Computed values

Calculations on tetragonal AgZnPS4 (I-4, #82) with PET-OMat-S+D3(BJ) (machine-learned potential) yield a bulk modulus of 39 GPa.
Calculations on Al substituting for Pt in L12 TiPt3 (Pm-3m) (1 in 24) with HSE06 (remark: doubtful: it includes the strain energy of another functional's geometry) yield a substitution energy of 0.52 eV.
Calculations on the (110) facet of tetragonal CrMnAl2 (P4mm, #99) (4.1 Å thick film) with HSE06 yield a net magnetization of 2.01 μB/atom.
Calculations on a neutral Pd vacancy (site 2 of 3) in Ca2Pd4Ga3Sb (P-4m2) (30-atom cell, from the pure elements) with r2SCAN+SOC yield an E_form of 1.34 eV.
Calculations on Ag substituting for Si in orthorhombic BeSiN2 (Pna21) (1 in 8) with r2SCAN (remark: doubtful: the cell isn't fully relaxed) yield a net magnetic moment of the simulation cell (spin only) of 3 Bohr magnetons and a highest spin moment of any atom of 0.524 Bohr magnetons.
With PET-MAD-S 1.6 (machine-learned potential), we obtain for the (101) facet of tetragonal Zr3NbCu2 (P4/mmm, #123) (9.3 Å thick film) a specific surface energy of 2.06 J/m^2.
With PBEsol, we obtain for the (010) facet of monoclinic Cs2NH5 (Cm, #8) (8.8 Å thick film) a specific surface energy of 0.14 J/m^2.
As measured, Cu2ZnGeS4 (I-42m) has a band gap of 2.25 eV (stannite, 300 K, direct). Calculations on stannite CZGeS (I-42m, #121) with CAM-B3LYP+SOC yield a theoretical largest energy gap near the Fermi level of 4.479 eV and a theoretical HOMO-LUMO energy gap ΔE_HL of 4.479 eV.
With PBEsol, we obtain for Mn substituting for Fe (site 2 of 2) in Fe4CoNi15 (P4/mmm) (12.5% Mn) a density of states N(E) averaged over approximately E_F ± 0.4 eV of 0.960 states/eV per atom, a spin polarization around the Fermi energy of -58.40 %, a net magnetic moment of the simulation cell (spin only) of 46.2 Bohr magnetons and a highest spin moment of any atom of 3.192 Bohr magnetons.
With LDA, we obtain for neutral B at an interstitial site in monoclinic Au3In4 (C2/m, #12) (Au-rich environment, 28 atoms per supercell) (remark: doubtful: it includes the strain energy of another functional's geometry) an E_form of 2.47 eV.
Calculations on a Bi substitutional on Sr in cubic strontium titanium trioxide (1 out of 8) with r2SCAN yield a substitution energy of 6.34 eV.
With PET-OMat-S (machine-learned potential), we obtain for orthorhombic Cu2SnS2Se (Cmc21, #36) a bulk modulus of 61 GPa.